the reaction Rh(CH2CHCHCH2)(Cp)* → Rh(cyclo[CCHCHCHCH])(CH2CHCHCH2)* + H* on Rh(211) precovered with 11.2 H per nm², 1.78 nm² cell by rev-vdW-DF2 → C-H distance in the transition state (breaking bond) 1.70 Å, magnitude of the transition state's imaginary frequency (rigid slab) 636 cm-1, net Bader charge on the adsorbate in the transition state -0.04 e, zero-point correction to the forward barrier -0.11 eV
reaction Ir(cod)(Cp)* + O* → Ir(cyclo[CCH2CH2CHCHCH2CH2CH])(Cp)* + OH* on Ir(211), cod: 1,5-cyclooctadiene by rev-vdW-DF2 (remark: the barrier may be far too high, as the path may not begin at the reactant's lowest pose) → C-H distance in the transition state (breaking bond) 1.24 Å, H-O distance in the transition state (forming bond) 1.38 Å, magnitude of the transition state's imaginary frequency (rigid slab) 913 cm-1, net Bader charge on the adsorbate in the transition state -0.44 e, zero-point correction to the forward barrier -0.17 eV
reaction NiCp(NO)* → Ni(cyclo[CCHCHCHCH])(NO)* + H* on Si-terminated NiSi2(111) precovered with 15.6 Ni per nm², 1.15 nm² cell by rev-vdW-DF2 → C-H distance in the transition state (breaking bond) 2.02 Å, magnitude of the transition state's imaginary frequency (rigid slab) 302 cm-1, net Bader charge on the adsorbate in the transition state -0.58 e, zero-point correction to the forward barrier -0.13 eV